First-principles data

Task: estimate the r2SCAN+rVV10 result for P42/mnm SnO2(100) on P3121 Se(10-10).
Answer: work of separation 0.370 J/m², shortest distance across 2.68 Å and interface dipole 0.992 eV

Task: estimate the r2SCAN+rVV10 result for Fd-3m PrPt2(110) on Fm-3m Li3Sb(110), fit 3 (remark: this method failed a lab check: work of separation).
Answer: work of separation 1.85 J/m²

Q: What does r2SCAN+rVV10 give for Ta$_2$C(0001) on a BeS(110) substrate (remark: this method failed a lab check: work of separation)?
A: The work of separation is 2.09 J/m².

Q: What does r2SCAN+rVV10 give for TiC(100) on a Cu(100) substrate, coincidence cell 3?
A: The work of separation is 2.71 J/m², the shortest distance across is 1.95 Å and the contact potential is 0.00495 eV.